DFT results

CaTe2 in Pa-3, temperature: 600, bands: hse06, doping: 21 by Boltzmann transport at a constant relaxation time (r2SCAN's bands fitted to HSE06's, with spin-orbit coupling) => p-type Seebeck coefficient S (CRTA, p = 10²¹ cm⁻³, T = 600 K) 169 μV K⁻¹, hole conductivity effective mass at p = 10²¹ cm⁻³ and 600 K 5.04 m0, p-type Fermi surface complexity factor Nv*K* (10²¹ cm⁻³, 600 K) 0.6, p-type PF_max (600 K, τ = 10 fs) 16.4 μW/(cm K²), (S²σ)_max for hole doping along the highest-PF axis (CRTA, τ = 10 fs, T = 600 K) 16.4 μW/(cm K²), p-type PF_best/PF_worst at 600 K and the optimal doping for the best axis 1.0
CaCl2-type PtO2, temperature: 600, bands: hse06, doping: 21 by Boltzmann transport at a constant relaxation time (r2SCAN's bands fitted to HSE06's, with spin-orbit coupling) => p-type Seebeck coefficient S (CRTA, p = 10²¹ cm⁻³, T = 600 K) 230 μV K⁻¹, hole conductivity effective mass at p = 10²¹ cm⁻³ and 600 K 2.82 m0, p-type Fermi surface complexity factor Nv*K* (10²¹ cm⁻³, 600 K) 3.2, p-type PF_max (600 K, τ = 10 fs) 52.6 μW/(cm K²), (S²σ)_max for hole doping along the highest-PF axis (CRTA, τ = 10 fs, T = 600 K) 72.9 μW/(cm K²), p-type PF_best/PF_worst at 600 K and the optimal doping for the best axis 1.7
Ba3PbTe4 in Pmmm, no. 47, temperature: 600, bands: hse06, doping: 21 by Boltzmann transport at a constant relaxation time (r2SCAN's bands fitted to HSE06's, with spin-orbit coupling) => p-type Seebeck coefficient S (CRTA, p = 10²¹ cm⁻³, T = 600 K) 133 μV K⁻¹, hole conductivity effective mass at p = 10²¹ cm⁻³ and 600 K 1.14 m0, p-type Fermi surface complexity factor Nv*K* (10²¹ cm⁻³, 600 K) 3.4, p-type PF_max (600 K, τ = 10 fs) 43.8 μW/(cm K²), (S²σ)_max for hole doping along the highest-PF axis (CRTA, τ = 10 fs, T = 600 K) 96.2 μW/(cm K²), p-type PF_best/PF_worst at 600 K and the optimal doping for the best axis 7.0
Cu2O in Fd-3m, no. 227, temperature: 600, bands: hse06, doping: 21 by Boltzmann transport at a constant relaxation time (r2SCAN's bands fitted to HSE06's, with spin-orbit coupling) => p-type Seebeck coefficient S (CRTA, p = 10²¹ cm⁻³, T = 600 K) 139 μV K⁻¹, hole conductivity effective mass at p = 10²¹ cm⁻³ and 600 K 1.73 m0, p-type Fermi surface complexity factor Nv*K* (10²¹ cm⁻³, 600 K) 2.0, p-type PF_max (600 K, τ = 10 fs) 31.3 μW/(cm K²), (S²σ)_max for hole doping along the highest-PF axis (CRTA, τ = 10 fs, T = 600 K) 31.3 μW/(cm K²), p-type PF_best/PF_worst at 600 K and the optimal doping for the best axis 1.0
Sr3PbTe4 in R-3m, no. 166, temperature: 600, bands: hse06, doping: 21 by Boltzmann transport at a constant relaxation time (r2SCAN's bands fitted to HSE06's, without spin-orbit coupling) => p-type Seebeck coefficient S (CRTA, p = 10²¹ cm⁻³, T = 600 K) 99 μV K⁻¹, hole conductivity effective mass at p = 10²¹ cm⁻³ and 600 K 1.93 m0, p-type Fermi surface complexity factor Nv*K* (10²¹ cm⁻³, 600 K) 0.9, p-type PF_max (600 K, τ = 10 fs) 14.2 μW/(cm K²), (S²σ)_max for hole doping along the highest-PF axis (CRTA, τ = 10 fs, T = 600 K) 17.7 μW/(cm K²), p-type PF_best/PF_worst at 600 K and the optimal doping for the best axis 3.3
LiGeTe2 in P-1, no. 2, temperature: 600, bands: hse06, doping: 21 by Boltzmann transport at a constant relaxation time (r2SCAN's bands fitted to HSE06's, with spin-orbit coupling) => p-type Seebeck coefficient S (CRTA, p = 10²¹ cm⁻³, T = 600 K) 96 μV K⁻¹, hole conductivity effective mass at p = 10²¹ cm⁻³ and 600 K 1.61 m0, p-type Fermi surface complexity factor Nv*K* (10²¹ cm⁻³, 600 K) 1.1, p-type PF_max (600 K, τ = 10 fs) 21.9 μW/(cm K²), (S²σ)_max for hole doping along the highest-PF axis (CRTA, τ = 10 fs, T = 600 K) 50.8 μW/(cm K²), p-type PF_best/PF_worst at 600 K and the optimal doping for the best axis 8.1
NaCuO in Cmme, no. 67, temperature: 600, bands: hse06, doping: 21 by Boltzmann transport at a constant relaxation time (r2SCAN's bands fitted to HSE06's, with spin-orbit coupling) => p-type Seebeck coefficient S (CRTA, p = 10²¹ cm⁻³, T = 600 K) 82 μV K⁻¹, hole conductivity effective mass at p = 10²¹ cm⁻³ and 600 K 1.15 m0, p-type Fermi surface complexity factor Nv*K* (10²¹ cm⁻³, 600 K) 1.4, p-type PF_max (600 K, τ = 10 fs) 19.8 μW/(cm K²), (S²σ)_max for hole doping along the highest-PF axis (CRTA, τ = 10 fs, T = 600 K) 44.7 μW/(cm K²), p-type PF_best/PF_worst at 600 K and the optimal doping for the best axis 34.1
pyrite-type MgTe2 in Pa-3, no. 205, temperature: 600, bands: hse06, doping: 21 by Boltzmann transport at a constant relaxation time (r2SCAN's bands fitted to HSE06's, with spin-orbit coupling) => p-type Seebeck coefficient S (CRTA, p = 10²¹ cm⁻³, T = 600 K) 93 μV K⁻¹, hole conductivity effective mass at p = 10²¹ cm⁻³ and 600 K 0.77 m0, p-type Fermi surface complexity factor Nv*K* (10²¹ cm⁻³, 600 K) 3.1, p-type PF_max (600 K, τ = 10 fs) 41.7 μW/(cm K²), (S²σ)_max for hole doping along the highest-PF axis (CRTA, τ = 10 fs, T = 600 K) 41.7 μW/(cm K²), p-type PF_best/PF_worst at 600 K and the optimal doping for the best axis 1.0
PdO2 in Pnnm, no. 58, temperature: 600, bands: hse06, doping: 21 by Boltzmann transport at a constant relaxation time (r2SCAN's bands fitted to HSE06's, with spin-orbit coupling) => p-type Seebeck coefficient S (CRTA, p = 10²¹ cm⁻³, T = 600 K) 225 μV K⁻¹, hole conductivity effective mass at p = 10²¹ cm⁻³ and 600 K 2.50 m0, p-type Fermi surface complexity factor Nv*K* (10²¹ cm⁻³, 600 K) 3.7, p-type PF_max (600 K, τ = 10 fs) 57.1 μW/(cm K²), (S²σ)_max for hole doping along the highest-PF axis (CRTA, τ = 10 fs, T = 600 K) 88.7 μW/(cm K²), p-type PF_best/PF_worst at 600 K and the optimal doping for the best axis 2.2
AgCu3O2 in I4132, no. 214, temperature: 600, bands: hse06, doping: 21 by Boltzmann transport at a constant relaxation time (r2SCAN's bands fitted to HSE06's, with spin-orbit coupling) => p-type Seebeck coefficient S (CRTA, p = 10²¹ cm⁻³, T = 600 K) 152 μV K⁻¹, hole conductivity effective mass at p = 10²¹ cm⁻³ and 600 K 3.02 m0, p-type Fermi surface complexity factor Nv*K* (10²¹ cm⁻³, 600 K) 1.1, p-type PF_max (600 K, τ = 10 fs) 21.7 μW/(cm K²), (S²σ)_max for hole doping along the highest-PF axis (CRTA, τ = 10 fs, T = 600 K) 21.7 μW/(cm K²), p-type PF_best/PF_worst at 600 K and the optimal doping for the best axis 1.0
ordered Ba0.5Sr0.5O in R-3m, no. 166, temperature: 600, bands: hse06, doping: 21 by Boltzmann transport at a constant relaxation time (r2SCAN's bands fitted to HSE06's, with spin-orbit coupling) => p-type Seebeck coefficient S (CRTA, p = 10²¹ cm⁻³, T = 600 K) 287 μV K⁻¹, hole conductivity effective mass at p = 10²¹ cm⁻³ and 600 K 2.43 m0, p-type Fermi surface complexity factor Nv*K* (10²¹ cm⁻³, 600 K) 8.3, p-type PF_max (600 K, τ = 10 fs) 95.9 μW/(cm K²), (S²σ)_max for hole doping along the highest-PF axis (CRTA, τ = 10 fs, T = 600 K) 98.3 μW/(cm K²), p-type PF_best/PF_worst at 600 K and the optimal doping for the best axis 1.1